Calculated properties

- (101) face of α-cristobalite SiO2 bearing 2.4 –OSi(CH3)3 and 2.4 –OH groups per square nanometer, band of the umbrella of CH3 bonded to Si (the higher in wavenumber of 2 such; 2 modes per cell) at the reacting site after the step O-H* + HfCl4 → O-HfCl3* + HCl, cell area 1.6 nm²: rev-vdW-DF2 (remark: not checked against measurements; one of several forms of this termination; the product may have lower forms) IR band intensity per simulation cell (electric field along the surface normal) 11 km/mol
- Si(100)-(2×1), with one H on each dimer atom, band of the umbrella of CH3 bonded to O (mixed with the antisymmetric deformation of CH3 bonded to C; antisymmetric deformation of CH3 bonded to O; one mode per cell) at the reacting site after the step Si-H* + Hf(MeCp)2Me(OMe) → Si-Hf(MeCp)2(OMe)* + CH4, 1.2 nm² cell: GGA-PBEsol (remark: not checked against measurements; the product may have lower forms) IR band intensity per simulation cell (electric field along the surface normal) 0.1 km/mol
- bare (-111) surface of monoclinic HfO2, band of the C-H stretch of CH3 bonded to Si (one mode per cell) at the reacting site after the step SiMe2(NMe2)2 → SiMe2(NMe2)* + NMe2*, cell area 1.3 nm²: rev-vdW-DF2 (remark: not checked against measurements; the product may have lower forms) IR band intensity per simulation cell (electric field along the surface normal) 0.3 km/mol
- hydroxylated (0001) surface of α-Al2O3 at a bridging OH coverage of 15.3 nm⁻², band of the Mo-F stretch of F bonded to Mo (one mode per cell) at the reacting site after the step O-H* + (O)2MoF4* → (O)3MoF3* + HF (earlier: MoF6 binds at O-H and loses F as HF, then the grafted group loses F as HF to another O-H), cell area 1.4 nm²: GGA-PBEsol (remark: not checked against measurements; the product may have lower forms; less sure, as it couples to atoms that were held) IR band intensity per simulation cell (electric field along the surface normal) 63 km/mol
- amorphous InGaZnO4 with a surface OH density of 6.9 nm⁻², band of the Al-O stretch of O bonded to Al, Ga and In (mixed with the Ga-O stretch of O bonded to Al, Ga and In; the higher in wavenumber of 2 such; one mode per cell) at the reacting site after the step O-H* + O-AlMe2* → (O)2AlMe* + CH4 (earlier: AlMe3 monomer binds at O-H and loses Me as CH4), cell area 1.2 nm²: r2SCAN+rVV10 (remark: not checked against measurements; one small patch, and a learned potential made the glass; noisy force constants; the product may have lower forms) IR band intensity per simulation cell (electric field along the surface normal) 45 km/mol
- amorphous Si3N4 with 4.3 NH2 and 4.3 NH per nm², band of the antisymmetric Si-N stretch of N bonded to Hf and three Si (the lower in wavenumber of 2 such; one mode per cell) at the reacting site after the step N-H* + HfCl4 → N-HfCl3* + HCl, 1.2 nm² cell: r2SCAN+rVV10 (remark: not checked against measurements; one small patch, and a learned potential made the glass; the product may have lower forms) IR band intensity per simulation cell (electric field along the surface normal) 8.4 km/mol
- bare (111)-oriented Ir, band of the bend of CH bonded to two C and Pt (mixed with the C-C stretch of CH bonded to two C and Pt; the 2nd highest in wavenumber of 4 such; one mode per cell) at the reacting site after the step Pt(MeCp)Me3 → C9H15Pt* + H* (Pt(MeCp)Me3 dissociates at a C-H bond of the ring's methyl), cell area 1.0 nm²: r2SCAN+rVV10 (remark: not checked against measurements; the product may have lower forms) IR band intensity per simulation cell (electric field along the surface normal) 0.4 km/mol